Calculated properties

[HSE06] HfTi2InB (#123): theoretical band gap = 0.00 eV
[r²SCAN] Sc2NbZn (#123): volumetric mass density = 5.281 g/cc, mean NN distance = 2.935 Å, length of lattice vector a = 3.126 Å, c lattice constant = 7.985 Å, mean bond length between the Nb site and its 12 nearest neighbours = 3.089 Å
[SevenNet-0 (machine-learned potential)] Ga5As4Sb (#160): elastic stiffness coefficient c44 = 17.91 GPa, Poisson's ratio (Voigt–Reuss–Hill average) = 0.317, estimated Vickers hardness (empirical correlation) = 3.241 GPa, longitudinal wave velocity of the polycrystalline aggregate = 3.952 km/s, transverse sound velocity vt of the polycrystalline aggregate = 2.045 km/s, Debye temperature derived from elastic moduli = 233.3 K
[LDA] NaLiSeO4 (#82) (remark: doubtful: it relaxed to a cell whose proportions differ from the given one's by over 8%): me* = 0.72 m_e
[PBEsol] KAgCaSeS (#2): lowest optical phonon frequency at Γ (imaginary shown as negative) = 39.17 cm^-1, relative permittivity εr (electronic contribution, averaged over directions) = 4.437, n∞ (orientational average) = 2.106
[PET-MAD-S 1.6 (machine-learned potential)] SrCa3Te2S2 (#65), (001) in-plane biaxial strain of -1.5%: mean atomic volume = 28.4 A^3/atom
[PET-OMAD-S (machine-learned potential)] Pd2PtIn3 (#164): arithmetic mean of the Voigt and Reuss shear moduli = 31.66 GPa, E_Hill = 87.94 GPa, ω_max(Γ) of the simulation cell = 155.8 cm^-1, excess enthalpy over a mechanical mixture of Pm-3m PdIn and Pm-3m PtIn = -9.473 meV per atom, Poisson's ratio (Voigt–Reuss–Hill average) = 0.389, longitudinal wave velocity of the polycrystalline aggregate = 3.796 km/s
[mBEEF] W3Rh2Pt (#156): ΔEf = -0.01 eV per atom
[r²SCAN] Ca2PtAu (Amm2): ΔEf = -0.92 eV per atom
[HSE06] YScCu2O2Te2 (P4mm): ΔEf = -1.93 eV per atom
[OFR2] ZrAuIn2 (#123): ΔEf = -0.43 eV per atom
[r²SCAN] Ta5Nb2 (R-3m): mean atomic volume = 18.0 A^3/atom
[v2-sregTM] HfVI6 (#162) (remark: not the ground state): me* = 0.77 m_e
[WC] Ti2AuZn (#139), with the lattice vectors of Ti2PdZn: mean density of states in a window of roughly ±0.2 eV centred on EF = 1.019 states/eV per atom, average Fermi velocity = 4.160 10⁵ m/s
[r²SCAN] WRhCu4 (#216): electron-phonon coupling strength λ = 0.808, electron mean free path λ (300 K) = 1.788 nm
[HISS] MnFe5 (F-43m), at 5 GPa (remark: doubtful: the run may have ended in a false, metastable or unconverged electronic or spin state): net magnetic moment μ = 3.03 μB per atom
[revPBE0] MgCdSeTe (I212121): theoretical Eg^dir = 2.864 eV
[r²SCAN] In2PBi (I-42d): volumetric mass density = 6.203 g/cc, mean NN distance = 2.664 Å, length of lattice vector a = 6.343 Å, c lattice constant = 12.50 Å, mean bond length between the P site and its 4 nearest neighbours = 2.586 Å
[WC] Sc4C2SbP (#187): mean density of states in a window of roughly ±0.2 eV centred on EF = 0.273 states/eV per atom
[MACE-MPA-0 (machine-learned potential)] Ag3SbO4 (#161) (remark: doubtful): ΔEf = -0.69 eV per atom
[PBEsol] Mg2CdNi3Zn2 (#71), with the lattice vectors of Mg2CdPd3Zn2: lowest optical phonon frequency at Γ (imaginary shown as negative) = 70.64 cm^-1
[PBEsol+SOC] VTaNb (P3m1): mean density of states in a window of roughly ±0.2 eV centred on EF = 1.537 states/eV per atom, average Fermi velocity = 2.951 10⁵ m/s
[r²SCAN] Rb2PdOSe (#44), +5.4% [010]/[001] shear strain: lowest optical phonon frequency at Γ (imaginary shown as negative) = 50.05 cm^-1
[r²SCAN] Na2Li2CaP2 (#166): static dielectric constant κ = 14.0